Task: estimate the r2SCAN meta-GGA result for Be2H8Rb2Sr (R-3m).
Answer: volume 13.6 Å³ per atom

Task: estimate the a photovoltaic cell's simulation (drift-diffusion, with HSE06's gap and AMSET on r²SCAN's bands) result for LaAs2 (P21/c).
Answer: cell efficiency under the laser at 638 nm 0.821 %, fill factor under the laser at 638 nm 33 %, short-circuit current per watt under the laser at 638 nm 509 mA/W and open-circuit voltage under the laser at 638 nm 0.05 V

Task: estimate the linear response in r²SCAN result for Hf2NbTe2 (I4/mmm).
Answer: electron-phonon coupling λ in r2SCAN 0.38

Q: What does r2SCAN meta-GGA give for Ga4Hf2Ti3 (P21/c)?
A: The density is 8.34 g/cm³, the energy above competing phases is -9 meV/atom, the cohesive energy is 4.81 eV/atom and the states at Fermi level is 0.55 per eV per atom.

Task: estimate the r2SCAN meta-GGA result for BLaNiPt3 (P6/mmm).
Answer: volume 15.8 Å³ per atom

Task: estimate the r2SCAN meta-GGA result for rock-salt BiLa.
Answer: density 7.82 g/cm³, energy above competing phases -269 meV/atom, cohesive energy 4.42 eV/atom and states at Fermi level 0.07 per eV per atom

Q: What does the RPA on formation and cohesion (on r²SCAN's orbitals) give for Fe5Rh3 (Im-3m)?
A: The cohesive energy by the RPA is 4.99 eV per atom and the formation energy by the RPA is -0.232 eV per atom.

Task: estimate the r2SCAN meta-GGA result for Ca2PtSi2 (C2/m).
Answer: energy of formation -0.85 eV per atom

Q: What does r2SCAN meta-GGA give for AlGeO3 (P-31m)?
A: The shear modulus is 77 GPa and the Young's modulus is 197 GPa.

Task: estimate the r²SCAN+rVV10 result for InAl4Sb5 (Imm2).
Answer: energy of formation -0.23 eV per atom

Task: estimate the r2SCAN meta-GGA result for CoTiZr (Imma).
Answer: energy of formation -0.21 eV per atom

Task: estimate the G0W0 from r²SCAN result for ordered CdTe0.5Se0.25S0.25 (I-42m).
Answer: least direct gap by G0W0 from r2SCAN 1.55 eV and excess of the least direct gap over the band gap by G0W0 from r2SCAN 0.00 eV

Task: estimate the r2SCAN meta-GGA result for ScNi3Ge2 (P63/mmc).
Answer: density 7.52 g/cm³, energy above competing phases 52 meV/atom, cohesive energy 4.81 eV/atom and states at Fermi level 0.60 per eV per atom

Q: What does HSE06 hybrid DFT give for As2Cd2O7 (Fd-3m)?
A: The energy of formation is -1.16 eV per atom.

Q: What does r²SCAN+DMFT at 600 K with a fixed double counting give for B4CoMn3 (Pm)?
A: The magnetic ions' share of the states at the poorer edge of the gap by DMFT, taken as 0 if there is no gap or a wide band sets it is 0.00 %.

Q: What does HSE06 hybrid DFT give for Ag2S3 (Fdd2)?
A: The calculated least direct gap is 2.23 eV, the density is 4.04 g/cm³ and the energy above competing phases is 59 meV/atom.

Task: estimate the r2SCAN meta-GGA result for As4Mn3Rh (P2/m).
Answer: net moment 1.47 μB per atom

Q: What does the RPA on formation and cohesion (on r²SCAN's orbitals) give for ordered Sc0.25Al0.75N (Amm2)?
A: The cohesive energy by the RPA is 5.60 eV per atom and the formation energy by the RPA is -1.52 eV per atom.

Task: estimate the r²SCAN+rVV10 result for a (11-20)-oriented surface of CdGaSSb (R3m).
Answer: ionization potential 5.12 eV

Q: What does r²SCAN+rVV10 give for HgSO4·H2O (Pna21)?
A: The bulk modulus is 56 GPa.

Task: estimate the r2SCAN meta-GGA result for a (112)-oriented surface of Fe2Pt (I41/amd).
Answer: work function 4.37 eV

Task: estimate the r²SCAN+rVV10, quasi-harmonic to first order result for chalcopyrite As2CdSi.
Answer: mean linear thermal expansion at 300 K by r2SCAN 5.3 10⁻⁶/K, mean linear thermal expansion from 300 to 1000 K by r2SCAN 6.0 10⁻⁶/K, mean Grüneisen parameter at 300 K by r2SCAN 0.70, thermal pressure coefficient at 300 K by r2SCAN 1.11 MPa/K, thermal expansion along a at 300 K by r2SCAN 8.0 10⁻⁶/K and thermal expansion along b at 300 K by r2SCAN 8.0 10⁻⁶/K

Q: What does r²SCAN+rVV10 give for AgFSrTe (P4/nmm)?
A: The bulk modulus is 55 GPa.

Task: estimate the r2SCAN meta-GGA result for BFH2Mg3O5 (P21/m).
Answer: electronic permittivity 2.50